1. gas-phase ion-pair formation e⁻ + GeMe(OH)3 → Ge(OH)3⁻ + CH3⁺ + e⁻: ωB97M-V//ωB97X-D3(BJ) (remark: not checked against measurements) thermochemical threshold energy at 0 K 10.67 eV
2. gas-phase dissociative electron attachment e⁻ + ZrCp(NH2)3 → Zr(NH2)3⁻ + Cp: PBE0-D3(BJ)//ωB97X-D3(BJ) (remark: not checked against measurements) thermochemical threshold energy at 0 K 3.96 eV
3. amorphous SiO2 with 4.1 OH per nm², reaction [C4H10O3P]* + Mo(cht)(CO)3 → [C4H10O3P]Mo(cht)(CO)2* + CO (Mo(cht)(CO)3 = tricarbonyl(cycloheptatriene)molybdenum) at a full inhibitor layer of butylphosphonic acid (bound by BuPO3H2 + OH* → PC4H10O3* + H2O; 3.4 per nm²), 1.45 nm² cell, gas at 10 Pa: transition-state theory on HSE06-D3(BJ)//r2SCAN+rVV10 (remark: not checked against measurements; a spectator ligand has slipped on or left its metal; an unconfirmed saddle; one patch of a glass that a learned potential made; the slab has a lower form; with estimated vibrations) Arrhenius activation energy of the reaction from the adsorbed state (250 °C) 1.72 eV, log10 of the rate constant of the reaction from the adsorbed state in s⁻¹ (250 °C) -4.0, log10 of the reverse rate constant in s⁻¹ (250 °C) 8.5, log10 of the reaction probability per collision (250 °C) -17.4
4. otherwise H-terminated Si(110), band of the Ge-Si stretch of SiH bonded to two Cl and Ge (mixed with the skeletal bend at SiH bonded to two Cl and Ge; one mode per cell) at the reacting site after the step SiH2Cl2(g) → SiHCl2* + H* (at two bonded surface atoms (bare Ge and bare Ge)), 1.3 nm² cell: rev-vdW-DF2 (remark: the product may have lower forms) mean length of the stretching bonds 2.415 Å
5. Σ13 (111) twist grain boundary in fcc Al: PBEsol (remark: the same calculation in r2SCAN missed its lab check) grain boundary energy 0.246 J/m²
6. amorphous Ga-Zn oxide (Ga:Zn = 5:1), Ga atom (neighbours O at 1.81, 1.84, 1.86 and 1.87 Å; nearest metal Ga at 3.05 Å; 2.39 Å from the defect) at interstitial H (charge 0; as H on metal; nearest metals Ga at 2.0 Å, Ga at 2.4 Å, Ga at 2.9 Å, Ga at 3.0 Å and Ga at 3.0 Å): HSE06 on r2SCAN geometries (remark: a learned potential made the glass; this form is never the stable one in HSE06) net s spin on the atom (in its PAW sphere) -0.002 electrons, net p spin on the atom (in its PAW sphere) -0.004 electrons, net d spin on the atom (in its PAW sphere) -0.001 electrons
7. low-density amorphous structure of InGaZnO<sub>4</sub> at 5.24 grams per cubic centimetre, Zn atom (neighbours O at 1.95, 1.96 and 1.97 Å; nearest metal Zn at 2.79 Å; 2.14 Å from the defect) at an O vacancy holding one H (charge 0; as H on metal; the missing O was bonded to 1 In and 2 Zn; nearest metals Zn at 1.8 Å, In at 1.9 Å, Zn at 2.1 Å, Zn at 2.5 Å and Zn at 3.2 Å): HSE06 on r2SCAN geometries (remark: not checked against measurements; a learned potential made the glass; the isotropic part lacks core polarization; this form is never the stable one in HSE06) isotropic ⁶⁷Zn hyperfine coupling 34.8 MHz, principal ⁶⁷Zn hyperfine value (smallest in size) 29.2 MHz, principal ⁶⁷Zn hyperfine value (middle in size) 31.6 MHz, principal ⁶⁷Zn hyperfine value (largest in size) 43.5 MHz
8. amorphous HfO<sub>2</sub> with 6.7 OH/nm², reaction Hthd → thd* + H* (by O-H scission; Hthd = 2,2,6,6-tetramethyl-3,5-heptanedione (enol)), 2.39 nm² cell: optB88-vdW//r2SCAN+rVV10 (remark: not checked against measurements; one patch of a glass that a learned potential made; other bonds change too) reaction energy (from the separated reactants to the adsorbed products) -1.82 eV
9. BF<sub>3</sub> on an amorphous Al<sub>2</sub>O<sub>3</sub> film surface with [OH] = 7.2 nm⁻², coverage 0.90 per nm², intact: r2SCAN+rVV10 (remark: one small patch, and a learned potential made the glass; the surface is metastable, as it has a lower form; a bond of the surface opens) net Bader charge on the adsorbate -0.10 e, vacuum level shift on adsorption 0.30 eV
10. Ta at the Σ11 symmetric tilt grain boundary of bcc Mo with boundary plane (332) and tilt axis [1-10], one solute atom per 0.93 nm²: r²SCAN (remark: not checked against measurements) free-surface segregation energy from a substitutional site in bulk Mo (negative if bound) (solute left where the cleavage finds it) 0.18 eV
11. bare TiN(100), reaction MoO2Cl2 → MoO2Cl* + Cl* at a full inhibitor layer of butylamine (bound by BuNH2 → C4H10N* + ½ H2; 5.6 per nm²), 1.78 nm² cell: rev-vdW-DF2//r2SCAN+rVV10 (remark: not checked against measurements; the inhibitors move aside, over an unknown barrier) reaction energy (from the separated reactants to the adsorbed products) -3.16 eV
12. O-vacancy defect in an a-In-Ga-O film composition of In:Ga = 1:2 (atomic), 180-atom sample no. 7: DD-PBE0 + transition-state theory with r2SCAN prefactors (remark: a learned potential made the glass; not checked against measurements) activation energy of the defect's diffusivity (charge +2, 100 to 400 °C) 2.09 eV, log10 of the diffusivity's Arrhenius prefactor in cm²/s (charge +2, 100 to 400 °C) -0.7
13. second transition state in the aqueous cleavage of the B-O bond of B(OH)F-OSi(OH)3 (a cluster model of borosilicate glass) by acid hydrolysis with H3O⁺, 3 further explicit waters, etchant at 1 mol/L, associative path; at this point: 2 H transfers: ωB97M-V/SMD//B3LYP-D4 B-O Wiberg bond order (bond to the leaving group) 0.60, intrinsic atomic orbital charge on the central B 0.98 e, intrinsic atomic orbital charge on the leaving O -0.77 e
14. β-trisilicon tetranitride, vacancy-O pair (V<sub>N</sub>–O<sub>N</sub>), charge -1, spin 1/2, on the N site with 3 Si at a mean 1.73 Å and the N site with 3 Si at a mean 1.74 Å, about Cs symmetry, nucleus: N with 3 Si at 1.72 to 1.90 Å, 1.9 Å from the atom with the most spin, mean of 2 alike: HSE06 principal ¹⁴N hyperfine value (smallest in size) 2.15 MHz, principal ¹⁴N hyperfine value (middle in size) 2.42 MHz, principal ¹⁴N hyperfine value (largest in size) 7.69 MHz, core-polarization part of the isotropic ¹⁴N hyperfine coupling -1.50 MHz
15. isolated neutral K–W diatomic system, lowest electronic state found, classical scattering by the repulsive part of the potential, by centre-of-mass energy: scalar-relativistic MP2 (remark: not checked against measurements; less sure, as one determinant describes the pair poorly) momentum-transfer cross section (at 100 eV) 4.26 Å², momentum-transfer cross section (at 300 eV) 2.63 Å², momentum-transfer cross section (at 1000 eV) 1.43 Å²
16. an O vacancy in amorphous Ga-Zn oxide (Ga:Zn = 1:1), 162-atom sample no. 2: HSE06 + transition-state theory with r2SCAN prefactors (remark: a learned potential made the glass; not checked against measurements; corrected for the glass's own relaxation) log10 of the defect's diffusivity in cm²/s (charge +2, at 100 °C) -25.7, log10 of the defect's diffusivity in cm²/s (charge +2, at 200 °C) -20.7, log10 of the defect's diffusivity in cm²/s (charge +2, at 300 °C) -17.5, log10 of the defect's diffusivity in cm²/s (charge +2, at 400 °C) -15.2
17. homonuclear pair of neutral manganese atoms in isolation, lowest electronic state found, spin-unrestricted: scalar-relativistic Hartree-Fock (remark: unlike r2SCAN's) net number of unpaired spins (1.2 Å apart) 0.00, net number of unpaired spins (1.6 Å apart) 2, net number of unpaired spins (2.2 Å apart) 2, net number of unpaired spins (2.4 Å apart) 12
18. gaseous ZnCl2(C2H4), name: dichloro(ethylene)zinc: r2SCAN-D4//ωB97X-D3(BJ) (remark: not checked against measurements; DFT may falsely share the charge between the ion's pieces) adiabatic ionization energy (the cation is in loosely held pieces) 9.64 eV
19. adsorbed Mo monomer on Cu(100) with a quarter monolayer of Mo alloyed into the top layer: RPBE (remark: not checked against measurements; the added element's arrangement is assumed) barrier for exchange with a surface atom 0.232 eV
20. elemental rhodium in Fm-3m, no. 225, substitutional Y on the Rh site at the (111) intrinsic stacking fault: r²SCAN (remark: not checked against measurements) segregation energy (on the site nearest the fault plane, negative if bound) -0.252 eV
21. gas-phase dissociative electron attachment e⁻ + dmap → (CH3)2NCH2C(O)CH3 + H⁻, parent molecule: 1-dimethylamino-2-propoxyl radical: B2GP-PLYP-D3(BJ)//ωB97X-D3(BJ) (remark: not checked against measurements) thermochemical threshold energy at 0 K -0.05 eV
22. one H2 molecule on free-standing monolayer h-BN with a ten-atom hole (two fused rings) whose 8 rim atoms each carry one H, the relaxed defect's two sides differ, and one is called the upper: r2SCAN+rVV10 zero-point correction to the energy relative to the free gas (at the transition state for passing through) 0.069 eV
23. amorphous indium gallium zinc oxide with an atomic ratio of In:Ga:Zn = 1:1:2, O atom (bonded to 2 In and 2 Zn; 2.92 Å from the defect) at interstitial H (charge -1; as a hydroxyl; nearest metals Zn at 2.4 Å, Zn at 2.4 Å, Zn at 2.5 Å, Ga at 2.8 Å and In at 3.0 Å): r²SCAN (remark: not checked against measurements; a learned potential made the glass; it may ionize in a larger cell; metals trap two of the electrons, and in HSE06 such forms are almost never as stable as charge +1; without the cell's charged background, about 0.2 eV higher per unit of positive charge; with the core hole its sign may differ) initial-state O 1s binding-energy shift (relative to its element's mean in the defect-free film) 0.04 eV, initial-state O 1s binding-energy shift (relative to the same atom without the defect) -0.25 eV
24. aqueous cleavage of the Si-O bond of Si(OSi(OH)3)2(OH)-OSi(OH)3 (a cluster model of SiO2) by OH⁻, 3 further explicit waters, etchant at 1 mol/L, associative path: r2SCAN-D4/SMD//B3LYP-D4 (remark: this method missed its lab check; the change with temperature is unreliable) log10 of the Eyring rate per bond in s⁻¹ (80 °C, 1 mol/L of etchant) 2.3